crystal & system & method & remark & result \\
\hline
SiO2(101) (α-cristobalite, 4.9 single silanols/nm²) & reaction O-WF5* + HCOOH → O-WF4(O2CH)* + HF (co-reactant's ligand exchange; following O-H* + WF6 → O-WF5* + HF; the grafted W is bonded to one O of the surface), computational cell spanning 1.63 nm^2 & transition-state theory on RPBE//r²SCAN+rVV10 & r2SCAN+rVV10 missed its lab check on barriers; a higher saddle may lie on the way & log10 reaction rate (s⁻¹ per free site, from the gas, 1 Torr, 100 °C) -13.5; log10 reaction rate (s⁻¹ per free site, from the gas, 1 Torr, 200 °C) -10.6; log10 reaction rate (s⁻¹ per free site, from the gas, 1 Torr, 300 °C) -8.6; log10 reaction rate (s⁻¹ per free site, from the gas, 1 Torr, 400 °C) -7.2; log10 k for the surface reaction of the adsorbed reactant (k in s⁻¹, 100 °C) -5.7; log10 k for the surface reaction of the adsorbed reactant (k in s⁻¹, 200 °C) -2.0 \\
(100)-oriented Si0.5Ge0.5 with a 2×1 surface whose dimer atoms each carry one H & etch step (*Si)Si(OH)3 + H2O(g) → *SiH + Si(OH)4(g) (H2O breaking the last Si-Si back bond; once the site has reacted with 2 H2O), site: Si, initial bonds (Å): O 1.63, O 1.64, O 1.64, Si 2.35, bond broken: 2.35 Å, cell area: 1.22 nm² & transition-state theory on RPBE//r²SCAN+rVV10 & r2SCAN+rVV10 missed its lab check on barriers; one random arrangement of the alloy & log10 reaction rate (s⁻¹ per free site, from gas, 1 Torr, 25 °C) -19.1; log10 reaction rate (s⁻¹ per free site, from gas, 1 Torr, 250 °C) -10.1; log10 reaction rate (s⁻¹ per free site, from gas, 1 Torr, 600 °C) -5.2; log₁₀ of the surface reaction rate constant k (s⁻¹) from the adsorbed state at 25 °C -10.9 \\
amorphous Si3N4 with 4.3 NH2 and 4.3 NH per nm² & etch step (*N)2(*NH)SiF + HF(g) → (*N)(*NH)SiF2 + *NH (HF breaking the Si-N back bond (to *N)), at the Si that starts bonded to F at 1.61, N at 1.70, N at 1.78 and N at 1.82 Å, whose 1.78 Å bond breaks, 1.16 nm² cell & transition-state theory on r²SCAN+rVV10 & this method missed its lab check on barriers; a higher saddle may lie on the way; its edge-sharing tetrahedra may be unusually reactive; one patch of a glass that a learned potential made; one site of one small amorphous model; the surface is metastable, as it has a lower form & log10 reaction rate (s⁻¹ per free site, from gas, 1 Torr, 250 °C) -4.3; log10 reaction rate (s⁻¹ per free site, from gas, 1 Torr, 600 °C) -1.7 \\
H/Si(110) at a coverage of one H on every top-layer Si atom & etch step (*Si)Si(OH)3 + H2O2(g) → *Si(OH) + Si(OH)4(g) (H2O2 breaking the last Si-Si back bond; once the site has reacted with 2 H2O), lateral cell size: 1.25 nm² & transition-state theory on r²SCAN+rVV10 & this method missed its lab check on barriers; a lower path may exist & log10 reaction rate (s⁻¹ per free site, from gas, 1 Torr, 25 °C) -8.2; log10 reaction rate (s⁻¹ per free site, from gas, 1 Torr, 250 °C) -4.3; log10 reaction rate (s⁻¹ per free site, from gas, 1 Torr, 600 °C) -2.1; log₁₀ of the surface reaction rate constant k (s⁻¹) from the adsorbed state at 25 °C -5.9; log₁₀ of the surface reaction rate constant k (s⁻¹) from the adsorbed state at 250 °C 1.6; log₁₀ of the surface reaction rate constant k (s⁻¹) from the adsorbed state at 600 °C 5.6 \\